DFT results

r²SCAN shifted to the HSE06 gap predicts that SrV2O6 in P-31m has an E_onset (direct absorption, α = 1/μm) of 3.06 eV, a computed offset of the absorption onset above the band gap of 0.06 eV, an E_onset (direct absorption, α = 10/μm) of 3.38 eV, an optical absorption coefficient for vertical transitions at a wavelength of 589 nm of 0.00 per μm and an ideal solar cell efficiency for a 0.5 μm thick absorber with direct absorption only of 3.8 %.
r²SCAN+rVV10 shifted to the HSE06 gap predicts that monoclinic C4H7N3O2 in P2_1/c has an E_onset (direct absorption, α = 1/μm) of 4.85 eV, a computed offset of the absorption onset above the band gap of 0.07 eV, an E_onset (direct absorption, α = 10/μm) of 4.87 eV, an optical absorption coefficient for vertical transitions at a wavelength of 589 nm of 0.00 per μm and an ideal solar cell efficiency for a 0.5 μm thick absorber with direct absorption only of 0.0 %.
r²SCAN+rVV10 shifted to the HSE06 gap predicts that monoclinic C2H6CdO6 in P2_1/c has an E_onset (direct absorption, α = 1/μm) of 6.75 eV, a computed offset of the absorption onset above the band gap of 0.19 eV, an E_onset (direct absorption, α = 10/μm) of 7.31 eV, an optical absorption coefficient for vertical transitions at a wavelength of 589 nm of 0.00 per μm and an ideal solar cell efficiency for a 0.5 μm thick absorber with direct absorption only of 0.0 %.
r²SCAN shifted to the HSE06 gap predicts that orthorhombic Y3BO6 in Cmc2_1 has an E_onset (direct absorption, α = 1/μm) of 6.44 eV, a computed offset of the absorption onset above the band gap of 0.36 eV, an E_onset (direct absorption, α = 10/μm) of 6.77 eV, an optical absorption coefficient for vertical transitions at a wavelength of 589 nm of 0.00 per μm and an ideal solar cell efficiency for a 0.5 μm thick absorber with direct absorption only of 0.0 %.
r²SCAN+rVV10 shifted to the HSE06 gap predicts that Cs4Rb3NaBr8 in R-3m has an E_onset (direct absorption, α = 1/μm) of 5.39 eV, a computed offset of the absorption onset above the band gap of 0.03 eV, an E_onset (direct absorption, α = 10/μm) of 6.19 eV, an optical absorption coefficient for vertical transitions at a wavelength of 589 nm of 0.00 per μm and an ideal solar cell efficiency for a 0.5 μm thick absorber with direct absorption only of 0.0 %.
r²SCAN+rVV10 shifted to the HSE06 gap predicts that orthorhombic Ba2YAlS5 in Cmc2_1 has an E_onset (direct absorption, α = 1/μm) of 3.53 eV, a computed offset of the absorption onset above the band gap of 0.51 eV, an E_onset (direct absorption, α = 10/μm) of 4.61 eV, an optical absorption coefficient for vertical transitions at a wavelength of 589 nm of 0.00 per μm and an ideal solar cell efficiency for a 0.5 μm thick absorber with direct absorption only of 1.4 %.
r²SCAN shifted to the HSE06 gap predicts that monoclinic Pb4Zr3TiO12 in Pm has an E_onset (direct absorption, α = 1/μm) of 4.07 eV, a computed offset of the absorption onset above the band gap of 0.14 eV, an E_onset (direct absorption, α = 10/μm) of 4.51 eV, an optical absorption coefficient for vertical transitions at a wavelength of 589 nm of 0.00 per μm and an ideal solar cell efficiency for a 0.5 μm thick absorber with direct absorption only of 0.0 %.
r²SCAN+U shifted to the HSE06 gap predicts that tetragonal MnSnF4 in I4_1md has an E_onset (direct absorption, α = 1/μm) of 4.72 eV, a computed offset of the absorption onset above the band gap of 0.10 eV, an E_onset (direct absorption, α = 10/μm) of 4.76 eV, an optical absorption coefficient for vertical transitions at a wavelength of 589 nm of 0.00 per μm and an ideal solar cell efficiency for a 0.5 μm thick absorber with direct absorption only of 0.0 %.
r²SCAN shifted to the HSE06 gap predicts that RbNa3Li12Si4O16 in I4/m has an E_onset (direct absorption, α = 1/μm) of 7.29 eV, a computed offset of the absorption onset above the band gap of 0.69 eV, an E_onset (direct absorption, α = 10/μm) of 7.79 eV, an optical absorption coefficient for vertical transitions at a wavelength of 589 nm of 0.00 per μm and an ideal solar cell efficiency for a 0.5 μm thick absorber with direct absorption only of 0.0 %.
r²SCAN+U+rVV10 shifted to the HSE06 gap gives trigonal NiSnCl6 in P-31c an E_onset (direct absorption, α = 1/μm) of 4.38 eV, a computed offset of the absorption onset above the band gap of 0.20 eV, an E_onset (direct absorption, α = 10/μm) of 4.62 eV, an optical absorption coefficient for vertical transitions at a wavelength of 589 nm of 0.00 per μm and an ideal solar cell efficiency for a 0.5 μm thick absorber with direct absorption only of 0.0 %.
r²SCAN shifted to the HSE06 gap predicts that monoclinic RhP3O9 in Cc has an E_onset (direct absorption, α = 1/μm) of 4.17 eV, a computed offset of the absorption onset above the band gap of 0.07 eV, an E_onset (direct absorption, α = 10/μm) of 4.37 eV, an optical absorption coefficient for vertical transitions at a wavelength of 589 nm of 0.00 per μm and an ideal solar cell efficiency for a 0.5 μm thick absorber with direct absorption only of 0.0 %.
r²SCAN+rVV10 shifted to the HSE06 gap gives monoclinic C14H11NO4 in C2/c an E_onset (direct absorption, α = 1/μm) of 2.96 eV, a computed offset of the absorption onset above the band gap of 0.07 eV, an E_onset (direct absorption, α = 10/μm) of 3.09 eV, an optical absorption coefficient for vertical transitions at a wavelength of 589 nm of 0.00 per μm and an ideal solar cell efficiency for a 0.5 μm thick absorber with direct absorption only of 5.1 %.
r²SCAN+rVV10 shifted to the HSE06 gap predicts that UBr2F2 in C2/m has an E_onset (direct absorption, α = 1/μm) of 3.12 eV, a computed offset of the absorption onset above the band gap of 0.04 eV, an E_onset (direct absorption, α = 10/μm) of 4.87 eV, an optical absorption coefficient for vertical transitions at a wavelength of 589 nm of 0.00 per μm and an ideal solar cell efficiency for a 0.5 μm thick absorber with direct absorption only of 3.1 %.
r²SCAN+rVV10 shifted to the HSE06 gap gives rhombohedral PdO2 in R-3m an E_onset (direct absorption, α = 1/μm) of 3.01 eV, a computed offset of the absorption onset above the band gap of 0.35 eV, an E_onset (direct absorption, α = 10/μm) of 3.28 eV, an optical absorption coefficient for vertical transitions at a wavelength of 589 nm of 0.00 per μm and an ideal solar cell efficiency for a 0.5 μm thick absorber with direct absorption only of 3.8 %.
r²SCAN shifted to the HSE06 gap+SOC gives monoclinic NaBiCd2Cl8 in P2/m an E_onset (direct absorption, α = 1/μm) of 3.48 eV, a computed offset of the absorption onset above the band gap of 0.16 eV, an E_onset (direct absorption, α = 10/μm) of 3.50 eV, an optical absorption coefficient for vertical transitions at a wavelength of 589 nm of 0.00 per μm and an ideal solar cell efficiency for a 0.5 μm thick absorber with direct absorption only of 1.3 %.
r²SCAN+U shifted to the HSE06 gap gives BaLa4Cr4TiO15 in C2/c an E_onset (direct absorption, α = 1/μm) of 3.55 eV, a computed offset of the absorption onset above the band gap of 0.13 eV, an E_onset (direct absorption, α = 10/μm) of 4.09 eV, an optical absorption coefficient for vertical transitions at a wavelength of 589 nm of 0.00 per μm and an ideal solar cell efficiency for a 0.5 μm thick absorber with direct absorption only of 1.2 %.